Pt2RuTa3 in #51 / r²SCAN / CIE L* 81 / a* value -1 / b* 5 / CIELAB chroma C* 5
Sr3In4Sn4 in Immm / r²SCAN / reflectance dip wavelength 520 nm / reflectivity at the bottom of the spectral dip 57 %
Br5CuK2Mg in #36 / r2SCAN+rVV10 shifted to the HSE06 gap / photon energy at which the direct absorption coefficient reaches 1 μm⁻¹ 3.80 eV / calculated absorption threshold measured from the band-gap energy 0.33 eV / photon energy at which the direct absorption coefficient reaches 10 μm⁻¹ 6.15 eV / absorption coefficient at 589 nm from direct transitions 0.00 per μm / ideal solar cell efficiency η (thickness L = 0.5 μm, direct absorption) 0.6 %
K2O3Os in #176 / r2SCAN shifted to the HSE06 gap / static index of refraction (electronic only) 1.74 / high-frequency dielectric constant 3.01 / RI at 589 nm 1.77 / Δn(λ → ∞) 0.108 / birefringence value (Δn) at λ = 589 nm 0.110 / Abbe number V_d 27
I7SeV3 in #1 / HSE06 / highest V on-site moment magnitude within atom-centered spheres 1.96 μB
CsO2Sm in #194 / r²SCAN / size of the O NMR quadrupolar coupling C_Q 0.222 MHz / maximum oxygen nuclear quadrupole resonance (NQR) frequency 0.067 MHz
Au8Ge in #139 / r²SCAN / formation energy from the elements 0.08 eV/atom
Ca2InO6Sb in #12 / r²SCAN / energy above the convex hull 32 meV per atom / cohesive energy of the solid 5.02 eV/atom / crystallographic density D_x 5.42 g cm⁻³ / DFT+SOC formation energy -2.403 eV/atom